elpasolite Cs2KAlF6 in Fm-3m
functional: r2SCAN meta-GGA
formation energy from the elements: -3.46 eV atom⁻¹

NaMn2Cl6 in #5
functional: r2SCAN meta-GGA
formation energy from the elements: -1.54 eV atom⁻¹

CaAgPb in #194
functional: r2SCAN meta-GGA
formation energy from the elements: -0.43 eV atom⁻¹

stannite Cu2HgSnSe4 in #121
functional: HSE06 hybrid DFT
formation energy from the elements: -0.39 eV atom⁻¹

Li7RuO6 in #146
functional: r2SCAN meta-GGA
formation energy from the elements: -1.86 eV atom⁻¹

NbS2I2 in #2
functional: HSEsol
formation energy from the elements: -0.82 eV atom⁻¹

LaPd2 in Fd-3m
functional: DFT (PBE)
formation energy from the elements: -0.79 eV atom⁻¹

MgMn6Si6 in #191
functional: r2SCAN meta-GGA
formation energy from the elements: -0.25 eV atom⁻¹

FeSnGe in #127
functional: r2SCAN meta-GGA
formation energy from the elements: 0.16 eV atom⁻¹

Ra3Sr2Fe3O12 in R3
functional: r2SCAN+U
formation energy from the elements: -2.21 eV atom⁻¹

Na2CdO2 in Pbcn
functional: HSE06 hybrid DFT
formation energy from the elements: -1.17 eV atom⁻¹

Mn3TiO6 in R3
functional: r2SCAN+U
formation energy from the elements: -2.40 eV atom⁻¹

Sr2NiPoO6 in #12
functional: r2SCAN+U
formation energy from the elements: -1.99 eV atom⁻¹

lithium hexafluorostannate in #136
functional: DFT (PBE)
formation energy from the elements: -2.73 eV atom⁻¹

pyroxene NaMnGe2O6
functional: DFT (PBEsol)
formation energy from the elements: -1.73 eV atom⁻¹

YNbCo4Sn2 in P4/mmm
functional: r2SCAN meta-GGA
formation energy from the elements: -0.23 eV atom⁻¹